First-principles data

## monoclinic zirconium dioxide, La<sub>Zr</sub>–Va<sub>O</sub>, charge -2, spin 1/2, on the O site with 3 Zr at a mean 2.09 Å, about C1 symmetry, nucleus: Zr with 7 O at 2.06 to 2.26 Å, 3.55 Å from the atom with the most spin
hybrid DFT (HSE06) results
remark: hardly checked against measurements for such a metal; the orbital term is left out, and may be large; the isotropic part lacks core polarization
anisotropic component (A∥ − A<sub>iso</sub>)/2 of the ⁹¹Zr hyperfine tensor: -0.72 MHz

## HZO (HfZrO<sub>4</sub>) [Pc, monoclinic], Sr<sub>Hf</sub>–Ta<sub>Hf</sub>, polar orthorhombic phase, Hf and Zr in alternate (001) planes, charge -2, spin 1/2, about C1 symmetry, nucleus: Zr with 7 O at 2.07 to 2.23 Å, 3.44 Å from the atom with the most spin
DD-PBE0 on HSE06 geometries results
remark: hardly checked against measurements for such a metal; the isotropic part lacks core polarization
anisotropic component (A∥ − A<sub>iso</sub>)/2 of the ⁹¹Zr hyperfine tensor: -0.63 MHz